1. a-SiO2 terminated by OH at an areal density of 4.1 nm⁻², band of the Mo-Cl stretch of Cl bonded to Mo (one mode per cell) at the reacting site before the step O-H* + (O)2MoCl3* → (O)3MoCl2* + HCl (earlier: MoCl5 binds at O-H and loses Cl as HCl, then the grafted group loses Cl as HCl to another O-H), 1.5 nm² cell: PBEsol (remark: one small patch, and a learned potential made the glass) mean bond distance of the stretching bonds 2.237 Å
2. Pd2Al3 [No. 164], rearranged defect that replaces one Al with C: PBEsol (remark: not checked against measurements) formation energy relative to that of off-center C on Al's site, at the 1a Al site -0.64 eV